First-principles data

gaseous Ga(C8H20N3)Cl2 (C8H20N3 has SMILES CN(C)CC[N-]CCN(C)C), from the crystal with space group P21/c, 4 formula units per primitive cell, an ordered model of a disordered crystal / rev-vdW-DF2 / dipole moment 3.74 D / mean Ga-Cl bond length 2.220 Å / mean Ga-N bond length 2.130 Å
clean (110) surface of molybdenum, reaction Mo(MeCp)(CO)2(NO) → Mo(MeCp)(CO)2(NO)* (between the inhibitors; Mo(MeCp)(CO)2(NO) = dicarbonyl(methylcyclopentadienyl)(nitrosyl)molybdenum) at a full inhibitor layer of butanethiol (bound by BuSH → C4H9S* + ½ H2; 5.9 per nm²), less one molecule per cell,, 1.54 nm² surface unit cell / optB88-vdW//r2SCAN+rVV10 (remark: not checked against measurements; the inhibitors move aside, over an unknown barrier; the top may be a constrained point on the way into the layer) / transition-state energy (relative to the separated reactants) 0.54 eV / activation barrier (from the adsorbed state) 1.12 eV